Simulation summary

CaMgTe2 (P3m1, trigonal), (11-20) slab, 9.5 Å film
functional: hybrid DFT (HSE06)
conduction band minimum below the vacuum level: 2.68 eV

GeBi2Se4 (R3m), sheet, 1 layer
functional: r²SCAN+rVV10
remark: doubtful
conduction band minimum below the vacuum level: 4.76 eV